First-principles data

| Crystal | Symmetry | System | Functional | Remark | Magnetic moment per atom [μB per atom] |
|---|---|---|---|---|---|
| Fe3B | Pnma | +1.5% uniaxial strain along [001] | DFT-HSE06 | - | 2.01 |
| TiMn2Fe5 | I4/mmm | at 10 GPa | DFT (LDA) | - | 0.30 |
| Fe2Pt5Zn | I4/mmm | spins alternating (100) planes | DFT-HSE06 | - | 0.00 |
| WCoNi6 | Fmmm | - | HISS | - | 0.87 |
| UPt2In | I4/mmm | +2% biaxial strain in the (001) plane | DFT-HSE06 | - | 0.00 |
| Mn8C | Fm-3m | - | DFT-PBEsol | doubtful | 0.08 |
| Mn3Pt4Ni | Cmmm | +3.6% uniaxial strain along [100] | DFT-r2SCAN | - | 0.00 |
| Ag3MnF7 | Cm | - | DFT-r2SCAN | - | 0.27 |